First-principles data

Crystal & Method & Minimum bond length from adsorbed-species tantalum to surface nitrogen [angstrom] & Nearest-neighbor distance from adsorbate Ta to surface Ta [angstrom] & Minimum bond length from adsorbed-species carbon to surface tantalum [angstrom] & Minimum bond length from adsorbed-species hydrogen to surface tantalum [angstrom] & Minimum bond length from adsorbed-species nitrogen to surface tantalum [angstrom] & Longest C-C bond length in the adsorbate [angstrom] \\
\hline
TaH2(NH2)Cp2 adsorbed on N-terminated ε-TaN(10-11) & rev-vdW-DF2 & 2.21 & 2.96 & 2.38 & 1.84 & 2.25 & 1.46 \\